First-principles data

We ran GW (G0W0@PBE) on AlInSb2 (P3m1) and found that its computed band-gap energy is 0.71 eV.